## B4 ZnO, S-S pair (S_O–S_O), q = +1, S = 1/2, approximate Cs symmetry
HSE06 results
remark: this charge is never the stable one
total spin population on the O atoms: 0.18 electrons
total spin population on the S atoms: 0.70 electrons
total spin population on the Zn atoms: 0.12 electrons